DFT results

We ran ωB97M-V//ωB97X-D3(BJ) on gaseous In(OiPr)2 (name: diisopropoxoindium) and found that its energy change of the anion on relaxation from the neutral geometry is -0.68 eV.
When an In atom (neighbours O at 2.13, 2.14, 2.16, 2.19 and 2.23 Å; nearest metal Ga at 3.02 Å; 4.88 Å from the defect) at an O vacancy holding one H (charge 0; as H on metal; the missing O was bonded to 2 In and 2 Ga; nearest metals Ga at 1.9 Å, Ga at 2.1 Å, In at 2.2 Å, In at 2.6 Å and Ga at 3.4 Å) in amorphous In-Ga oxide (In:Ga = 2:1) is calculated with HSE06 on r²SCAN geometries (remark: a learned potential made the glass; it may ionize in a larger cell; this form is never the stable one in HSE06), the spin-up minus spin-down s-electron count in the atomic PAW sphere is 0.005 electrons, the α minus β p-electron population in the atom's PAW sphere is 0.002 electrons and the atomic d spin population ρ_d within the PAW radius is 0.001 electrons.
When Mg and Ta co-doped wurtzite AlN (25% and 12.5% of cation sites, respectively) ((0001) film, equibiaxial strain +3%, one SQS realization (Al30Mg12Ta6N48), single polarization domain) is calculated with r²SCAN+rVV10, the elastic stiffness coefficient C33, clamped-ion contribution is 354 GPa.
We ran RPBE//r²SCAN+rVV10 on the reaction CH3* + H* → CH2* + H2(g) (elimination from an adsorbed fragment; the group's H leaves with the other site's H) at two bonded surface atoms (Ga-CH3 and N-H) on otherwise clean GaN(10-10) (1.32 nm² cell) (remark: not checked against measurements; other bonds change too) and found that its E_a,rev (from adsorbed products) is 1.98 eV.
When the gas-phase reaction MoCl4(OiPr) → MoCl3(OiPr) + Cl is calculated with a collision-limit estimate on r²SCAN-D4//PBE0-D3(BJ) (remark: not checked against measurements), the log10 of an upper bound on the high-pressure rate constant in s⁻¹ at 200 °C is -11.4, the log10 of an upper bound on the high-pressure rate constant in s⁻¹ at 300 °C is -6.5 and the log10 of an upper bound on the high-pressure rate constant in s⁻¹ at 400 °C is -3.0.
We ran r²SCAN+rVV10 on the etch step (*Si)(*SiH)2SiH + CF3(g) → (*Si)(*SiH)2Si• + CHF3(g) (CF3• taking H) on Si(110), with one H on each top Si atom (1.25 nm² cell) (remark: this method missed its lab check on barriers; semilocal DFT tends to lower or remove radicals' barriers) and found that its E(TS) − E(adsorbed reactants) is 0.07 eV, its relative TS energy (separated reactants = 0) is -0.11 eV, its E_a,rev (from adsorbed products) is 1.19 eV and its overall activation barrier including desorption (largest uphill energy difference from any state to a later one) is 0.16 eV.
When an O atom (bonded to 4 Zn; 3.24 Å from the defect) at an O vacancy (charge 0; the missing O was bonded to 1 Ga and 2 Zn; nearest metals Ga at 1.5 Å, Zn at 1.7 Å, Zn at 1.7 Å, Zn at 3.4 Å and Zn at 3.4 Å) in amorphous multicomponent oxide with In, Ga and Zn cations in a mole ratio of 1:1:4 is calculated with LAK on r²SCAN geometries (remark: such values missed their lab check; a learned potential made the glass), the ¹⁷O quadrupolar coupling constant C_Q is 1.41 MHz.
We ran PBE0-D3(BJ) on the gas-phase reaction As(NiPr2)3 → AsH(NiPr2)2 + iPrN=CMe2 (remark: not checked against measurements) and found that its ΔH^‡(298 K), single step is 252.1 kJ/mol and its entropy of activation at 298 K and 1 bar (one step) is 10 J/(mol K).
When the gas-phase addition of SiH2Cl2 to WOCl4 to form W(SiH2ClO)Cl5 is calculated with CCSD(T)//ωB97X-D3(BJ) (remark: not checked against measurements), the ΔH_rxn at 298 K is 14.7 kJ/mol.
We ran optB88-vdW//rev-vdW-DF2 on the splitting of adsorbed CH2CHCHC into adsorbed CHCHCHC and one hydrogen adatom on the silicon-terminated (210) face of TiSi (axis lengths b < c < a) (remark: not checked against measurements) and found that its ΔE_rxn (species adsorbed separately) is -0.27 eV.
We ran LDA on r²SCAN+rVV10 geometries on a free-standing (110) film of 8 cation layers cut from polar orthorhombic (Pca21) Hf0.5Zr0.5O2 (polar axis c, Hf and Zr in alternate planes, with 1 H2O taken up on each face per 37 Å² cell) (remark: not checked against measurements; sensitive to the arrangement of H) and found that its absolute vacuum-level difference between the two surfaces is 0.00 eV.
We ran r²SCAN+rVV10 on Al0.75Sc0.25N (wurtzite), Ga content 16.7% of cation sites ((0001) film, equibiaxial strain +3%, one SQS realization (Al28Sc12Ga8N48), single polarization domain) (remark: this method missed its lab check) and found that its piezoelectric strain coefficient d33,f of a clamped thin film, normal to the film plane is 14.89 pm/V.
When the gas-phase ligand exchange Ga(C2H5)3 + Al(CH3)3 → Ga(C2H5)2(CH3) + Al(C2H5)(CH3)2 is calculated with PW6B95-D3(BJ)//ωB97X-D3(BJ) (remark: not checked against measurements), the ΔH_rxn at 298 K is 2.4 kJ/mol.
When the reaction GeClI(g) + e⁻ → GeI⁺(g) + Cl⁻(g) + e⁻ is calculated with ωB97M-V//ωB97X-D3(BJ) (remark: not checked against measurements), the reaction threshold energy from thermochemistry at 0 K is 7.55 eV.
When the gas-phase ion-pair formation e⁻ + SnMeF → SnF⁺ + CH3⁻ + e⁻ is calculated with r²SCAN-D4//ωB97X-D3(BJ) (remark: not checked against measurements), the reaction threshold energy from thermochemistry at 0 K is 9.70 eV.
When Fe at an interstitial site in α-gallium(III) oxide (R-3c, #167) is calculated with DD-RSH-CAM (remark: a lower state may be missing; this method missed its lab check on levels), the zero-phonon line (ZPL) for hole capture at q = +2 is 3.36 eV, the Franck–Condon relaxation energy on hole trapping by the +2 charge state is 1.32 eV, the avg. phonon energy (h⁺ capture at q = +2) is 69 meV, the lower limit on the Huang–Rhys factor for hole capture by a center of charge +2 is 19.1, the classical barrier for nonradiative hole capture in charge state +2 is 0.78 eV and the luminescence band maximum for radiative capture of a hole by the defect with charge +2 is 2.03 eV.
We ran HSE06 on As at the Y position in bixbyite yttria (8a site, CN = 6 (O), d_avg = 2.28 Å) and found that its d_NN(As–O) at q = +2 is 1.90 Å, its distance of the As atom from the lattice site, charge +2 is 0.00 Å, its d_NN(As–O) at q = 0 is 1.85 Å, its distance of the As atom from the lattice site, charge 0 is 0.41 Å, its d_NN(As–O) at q = -2 is 2.13 Å and its distance of the As atom from the lattice site, charge -2 is 0.97 Å.
We ran HSE06 on r²SCAN+rVV10 geometries on zirconium substituted on the hafnium site at the 180° domain wall on (010) in ferroelectric Pca2_1 Hf0.5Zr0.5O2 (with the tetragonal pattern kept and the polar layers in register, cations ordered in planes that alternate along c, at -2% biaxial strain across the polar axis, charge 0, defect at (0, 0, 0) of the non-polar parent's cell, one defect per 53 Å² of wall) (remark: not checked against measurements) and found that its domain-wall binding energy of the defect (positive = bound) is 0.056 eV and its magnitude of the energy change of the defect from one domain to the other is 0.001 eV.
When the gas-phase reaction vtms → SiH(CH3)3 + C2H2 (vtms: vinyltrimethylsilane, SiC5H12) is calculated with r²SCAN-D4//PBE0-D3(BJ) (remark: not checked against measurements), the enthalpy of reaction at 298 K is 191.9 kJ/mol.
When gaseous ZnCl2(CO) (name: carbonyldichlorozinc) is calculated with binary-encounter-Bethe (BEB) theory on Hartree-Fock orbitals with an ωB97M-V threshold (remark: not checked against measurements), the total electron ionization cross section at 100 eV is 11.1 Å², the total electron ionization cross section at 200 eV is 9.13 Å², the total electron ionization cross section at 500 eV is 5.68 Å² and the total electron ionization cross section at 1000 eV is 3.56 Å².
When the reaction PH3(g) → PH2* + H* (dissociative adsorption) at the two atoms of one dimer (bare Ge and bare Ge) on otherwise Cl-covered Ge(001)-2×1 (2.56 nm² cell) is calculated with rev-vdW-DF2//r²SCAN+rVV10 (remark: r2SCAN+rVV10 missed its lab check on barriers), the surface reaction barrier from the adsorbed reactant, E_act is 1.15 eV, the saddle-point energy relative to the separated reactants is -0.17 eV and the reverse reaction barrier is 1.18 eV.
When adsorbed MoO2I2 on Si-terminated tetragonal MoSi2(112) is calculated with rev-vdW-DF2 (remark: this method missed its lab check; the surface itself rearranges; some starts fell apart, so it may be short-lived), the E_ads (negative if bound) is -3.28 eV and the formation energy (reference phases: Mo(s), HI(g), H2O(g), H2(g)) is -3.86 eV.
We ran ωB97M-V//ωB97X-D3(BJ) on gaseous Au(OH) (name: hydroxogold) and found that its O 2p character of the vertically ionized orbital is 79 %, its Au 5d character of the vertically ionized orbital is 20 % and its RMS radius of the orbital vacated by vertical ionization is 1.3 Å.
We ran HSE06 ΔSCF on r²SCAN geometries on W at an interstitial site in monoclinic hafnia (P2_1/c, #14) (charge +2, atom: Hf with 7 O at 2.04 to 2.31 Å and 1 W at 2.55 Å, 2.5 Å from the defect) (remark: such values missed their lab check, which had only other elements; the frozen core may make Hf's shifts 10 to 20% too large) and found that its change in hafnium 4f binding energy from its perfect-crystal value is -0.73 eV.
We ran LDA on wurtzite Al0.67Sc0.33N with B on 2.08% of the cation sites (stress-free, one quasi-random Al31Sc16BN48 cell, single domain) (remark: the same calculation in r2SCAN+rVV10 missed its lab check) and found that its piezoelectric strain constant d33 is 34.6 pm/V, its piezoelectric strain constant d31 is -12.4 pm/V, its piezoelectric strain constant d15 is -2.5 pm/V and its effective piezoelectric coefficient d33,f of a clamped film along c is 15.95 pm/V.
When the reaction Ru(EtCp)2 → Ru(EtCp)* + EtCp* (Ru(EtCp)2 = bis(ethylcyclopentadienyl)ruthenium) at a full inhibitor layer of 3-hexyne (bound by hexyne → C6H9* + ½ H2; 3.3 per nm²), less one molecule per cell, on bare Mo(110) (1.54 nm² cell) is calculated with rev-vdW-DF2//r²SCAN+rVV10 (remark: not checked against measurements; from a constrained structure, not a true saddle; the inhibitors move aside, over an unknown barrier), the E_TS − E(separated reactants) is 1.26 eV, the E_TS − E_IS, with the adsorbed state as initial state (IS) is 1.87 eV and the inhibitor-induced shift in transition-state energy (inhibited minus uninhibited surface, each at its best site) is 3.42 eV.
When a parallel bilayer of SnSe2 on HfSe2 in AbC CaB stacking (stacking listed bottom to top, anions in uppercase, layers strained to a common in-plane lattice constant) is calculated with HSE06-D3(BJ) on r²SCAN+rVV10 geometries (remark: not checked against measurements; sensitive to the layer spacing, which this method didn't relax), the relative energy with respect to AbC AbC stacking is 132.96 meV per unit cell.
We ran r²SCAN+rVV10 on Hf(OEt)4 adsorbed on bare Cu2O(111) (not dissociated, surface concentration 0.81E14 cm-2) and found that its slab deformation energy is 1.12 eV, its E(adsorbate in adsorbed geometry) − E(relaxed free adsorbate) is 1.87 eV, its interaction energy between the deformed adsorbate and the deformed surface is -6.79 eV and its adsorption energy contribution from nonlocal vdW correlation is -1.04 eV.
We ran r²SCAN + T-matrix on Br at the Ge position in zinc-blende GeSi (ordered cell, defect charge +1) (remark: not checked against measurements; rough, as its electronic state depends on the k-points; the real, disordered material conducts heat much less well; rough, as an atom is too loosely held to be harmonic) and found that its resonance frequency for phonon scattering is 1.6 THz.
When gaseous S(OH)(OEt)⁻ (doublet, rearranged, anion of: ethoxo(hydroxo)sulfur) is calculated with ωB97X-D3(BJ), the zero-point vibrational energy is 2.285 eV.
When Ag_4 cluster on the clean distorted cubic TaN(100) surface (energetically preferred 3D or upright adsorption geometry) is calculated with PBEsol (remark: a soft, vacancy-free slab, unlike the real crystal), the closest Ag···Ag contact within the cluster is 2.62 Å, the shortest interatomic distance to N in the surface is 2.25 Å, the q_B(cluster) is -0.51 e, the cluster-projected net spin moment, Hirshfeld scheme is 0.0 μB and the metal–support adhesion energy of the whole cluster, with the free cluster held in its adsorbed shape (positive if bound) is 4.51 eV.
We ran HSE06 (relaxed in HSE06) + transition-state theory with r²SCAN prefactors on interstitial H in amorphous In-Ga oxide (In:Ga = 1:1) (mean over samples) (remark: a learned potential made the glass; the activation energy is too high, to judge by measurements) and found that its log D (base 10, D in cm²/s) at 100 °C with E_F pinned at the CBM and trapping in the -1 charge state is -20.2, its log D (base 10, D in cm²/s) at 200 °C with E_F pinned at the CBM and trapping in the -1 charge state is -16.1, its log D (base 10, D in cm²/s) at 300 °C with E_F pinned at the CBM and trapping in the -1 charge state is -13.4 and its log D (base 10, D in cm²/s) at 400 °C with E_F pinned at the CBM and trapping in the -1 charge state is -11.6.